{"formula": "ordered Zr0.5Ti0.5PtSi", "sg": "#115", "case": "ε_biax = -2.4% in the (100) plane, all other strains zero", "xc": "MACE-MPA-0+D3(BJ) (machine-learned potential)", "strain energy [meV/atom]": 29.48, "mean biaxial stress (tension positive) [GPa]": -11.89}
{"formula": "Mg4ZnO5", "sg": "R-3m", "case": "+1.6% biaxial strain in the (0001) plane, other dimensions held", "xc": "PET-OMAD-S (machine-learned potential)", "strain energy [meV/atom]": 6.086, "mean biaxial stress (tension positive) [GPa]": 6.067}
{"formula": "MgNb2Ni3", "sg": "#123", "case": "ε_biax = +1.6% in the (001) plane, all other strains zero", "xc": "PET-OMAD-S (machine-learned potential)", "strain energy [meV/atom]": 6.317, "mean biaxial stress (tension positive) [GPa]": 4.474}
{"formula": "Be2Al2Si2P5N", "sg": "#1", "case": "uniaxial strain ∥ [100]: -3.6%", "xc": "SevenNet-l3i5 (machine-learned potential)", "strain energy [meV/atom]": 5.510, "longitudinal stress in uniaxial tension (+) or compression (−) [GPa]": -3.014}
{"formula": "titanium orthosilicate", "sg": "#82", "case": "+3% biaxial strain parallel to (001)", "xc": "DFT-PBEsol", "strain energy [meV/atom]": 9.642, "mean biaxial stress (tension positive) [GPa]": 2.585}
{"formula": "half-Heusler NbIrGe", "case": "uniaxial strain ∥ [111]: +3%, transverse dimensions constant", "xc": "PET-OMat-S (machine-learned potential)", "strain energy [meV/atom]": 14.76, "longitudinal stress in uniaxial tension (+) or compression (−) [GPa]": 8.377}
{"formula": "Zn3S2Se", "sg": "#119", "case": "-1.5% biaxial strain parallel to (100)", "xc": "PET-OMat-S (machine-learned potential)", "strain energy [meV/atom]": 3.807, "mean biaxial stress (tension positive) [GPa]": -1.933}
{"formula": "HfMoSi2C4", "sg": "P3m1", "case": "+2% biaxial strain in the (0001) plane", "xc": "hybrid DFT (HSE06)", "strain energy [meV/atom]": 12.40, "mean biaxial stress (tension positive) [GPa]": 7.863}